We ran r²SCAN on BiPdPtO6 (No. 163) and found that its electric field gradient V_zz at Bi is -11.6 ×10²¹ V/m², its EFG asymmetry (Bi) is 0.00, its magnitude of the Bi quadrupole coupling constant is 119 MHz, its highest ν_NQR(Bi) is 19.8 MHz, its electric field gradient V_zz at O is -14.7 ×10²¹ V/m² and its EFG asymmetry (O) is 0.04.
When W3Ru3Pt2 (No. 47) is calculated with r²SCAN, the resistivity × MFP, worst axis is 14.0 ×10⁻¹⁶ Ω m².
When ordered Hf0.5Zr0.5Al (No. 38) is calculated with r²SCAN, the mean Bader charge on hafnium atoms is 0.87 e, the mean Bader charge on zirconium atoms is 1.01 e and the mean Bader charge on aluminum atoms is -0.94 e.
We ran r2SCAN+rVV10 on K2BrCl8 (P-1) and found that its minimum Cl–Cl interatomic distance is 2.21 angstrom, its shortest Br–Cl distance is 2.33 angstrom and its shortest K–Cl distance is 3.13 angstrom.
When LaPdSn3 (No. 107) is calculated with r²SCAN, the n(Sn 5s) per atom summed over filled states is 1.4, the barycentre of the filled part of the Sn 5s band referenced to the Fermi energy is -7.56 eV, the n(Sn 5p) per atom summed over filled states is 2.6 and the barycentre of the filled part of the Sn 5p band referenced to the Fermi energy is -3.29 eV.
We ran r²SCAN on Mg6Bi2PN (No. 225) and found that its ⟨V_Bader⟩(Mg) is 6.5 Å^3, its ⟨V_Bader⟩(Bi) is 51.5 Å^3, its ⟨V_Bader⟩(P) is 35.3 Å^3 and its ⟨V_Bader⟩(N) is 22.2 Å^3.
We ran r²SCAN on Co3Si4 (Pnma) and found that its E_form is -0.4 eV/atom.
We ran r²SCAN on PbBrF (P4/nmm) and found that its density-of-states mass of conduction electrons is 0.42 mₑ, its effective conduction band density of states (300 K) is 6.8e+18 cm^-3, its energy offset of the second conduction band from the first is 1.54 eV, its effective hole mass is 1.1 mₑ, its hole DOS mass m_dh is 1.1 mₑ and its N_v at 300 K is 2.9e+19 cm^-3.
We ran r²SCAN on Eu2RhH7 (No. 15) and found that its E_form is -0.6 eV/atom.
When Co2Cu (No. 164) is calculated with r²SCAN, the minimum Co–Co interatomic distance is 2.42 angstrom and the minimum Cu–Cu interatomic distance is 2.48 angstrom.
When PtCuAgAu (No. 99) is calculated with r²SCAN, the C11 is 243 GPa, the C12 is 111 GPa, the C13 is 145 GPa, the C33 is 182 GPa, the C44 is 58.9 GPa and the C66 is 36.2 GPa.
We ran r²SCAN on Mg3Ga2 (No. 71) and found that its interband imaginary permittivity ε″ at 3 eV is 9.6 and its interband imaginary permittivity ε″ at 5 eV is 2.3.
When Ag4TeO5 (No. 15) is calculated with r²SCAN, the electron effective mass m* is 0.56 mₑ.
When ZnCo(HPO3)2·5H2O (P-1) is calculated with r2SCAN+U, the C24 is 0.9 GPa, the C25 is -4.7 GPa, the C26 is -0.8 GPa, the C34 is 3.3 GPa, the C35 is 0.5 GPa and the C36 is 2.0 GPa.
When Au2GaBr6 (No. 15) is calculated with r2SCAN+rVV10, the density of electronic states at ε_F is 0.21 per eV per atom.
We ran HSE06 on Hg(NH2)Cl (No. 51) and found that its computed energy band gap is 3.9 eV.